r²SCAN predicts that SrSbI (P4/nmm) has a total magnetic moment per atom of 0.0 μ_B/atom.

r²SCAN predicts that BaP2F12 (P-3m1) has a clamped-ion permittivity ε_∞ computed with the r2SCAN functional of 1.95.

GGA-PBE predicts that Sc5B6C6 (P-31m) has a volumetric mass density of 3.82 g/cm³, an energy relative to competing phases of 59 meV per atom, an energy of cohesion of 6.72 eV per atom and a density of states at the Fermi level of 0.23 per eV per atom.

r2SCAN+rVV10 predicts that KNaLu2Te4 (R-3m) has an atomic volume of 32 Å³/atom.

r2SCAN+rVV10 predicts that La2Ru2I (P63/mmc) has an E_f of -0.7 eV per atom.

r2SCAN+U predicts that Cs2CrVF6 (C2/m) has an E_f of -2.9 eV per atom.

r²SCAN gives USb (Pm-3m) a largest atom-resolved magnetic moment of 2.72 Bohr magnetons, a magnetic polarization J of 0.66 T, a magnitude of the spin polarization at the Fermi level of 58 % and an energy by which FM order is favored over the best competing order of 136 meV per magnetic atom. As measured, USb (Fm-3m) has an ordered moment of 2.82 μB (for U, antiferromagnetic).

r2SCAN+U+rVV10 gives WCrCl6 (P2/m) a volumetric mass density of 3.98 g/cm³ and an energy relative to competing phases of 3 meV per atom.

r²SCAN predicts that PaBa2TlO6 (P21/c) has an E_f of -2.9 eV per atom.

the learned potential PET-MAD, at its own relaxed structure and not DFT's predicts that La7Pt4As6 (P-3m1) has an equilibrium volume predicted by a machine-learned interatomic potential of 25.75 Å³/atom, a MLIP formation energy of the MLIP-relaxed structure of -1.525 eV per atom and an energy above hull after MLIP-only relaxation of 52 meV per atom.

r²SCAN gives Pt5Se8 (C2/m) an atomic volume of 22 Å³/atom.

r²SCAN gives RhNaAs (P213) an E_f of -0.4 eV per atom.

r2SCAN+rVV10 predicts that Fe2Cs3Br9 (P63/mmc) has a total magnetic moment per atom of 0.0 μ_B/atom.

r²SCAN gives RuMnBaP2 (P4/mmm) a total magnetic moment per atom of 0.0 μ_B/atom.

r²SCAN predicts that FeOHCl (Cmc21) has an E_f of -1.1 eV per atom.

r²SCAN gives ordered Cs0.2K0.8F (I4/mmm) a volumetric mass density of 3.05 g/cm³, an energy relative to competing phases of 38 meV per atom and an energy of cohesion of 3.72 eV per atom.

HSE gives HgCu2Y2Te5 (R3m) a calculated minimum direct energy gap of 1.52 eV.

PBEsol, quasi-harmonic to first order predicts that NbRhO4 (Imma) has a mean linear thermal expansivity at 300 K calculated with the PBEsol functional of 2.9 ppm/°C, an average α_L (PBEsol, 300–1000 K) of 4.3 ppm/°C and an average Grüneisen parameter at 300 K (PBEsol) of 0.61.

r2SCAN+U predicts that Co2Cs2O5 (Aea2) has a calculated energy gap of 1.7 eV.

r2SCAN+U predicts that Mn3Na4Si2O9 (Cm) has a total magnetic moment per atom of 0.0 μ_B/atom.

r²SCAN predicts that Co4FeTiGe2 (P4/mmm) has a volumetric mass density of 8.44 g/cm³, an energy relative to competing phases of 12 meV per atom, an energy of cohesion of 4.84 eV per atom and a density of states at the Fermi level of 0.14 per eV per atom.

r2SCAN+rVV10 gives KPS3 (R3m) an atomic volume of 28 Å³/atom.

r²SCAN predicts that InMnCuTe3 (Cm) has a largest atom-resolved magnetic moment of 4.34 Bohr magnetons, a magnetic polarization J of 0.00 T and an energy by which FM order is favored over the best competing order of -35 meV per magnetic atom.

r²SCAN predicts that ZnIrGe (Pnma) has a total magnetic moment per atom of 0.0 μ_B/atom.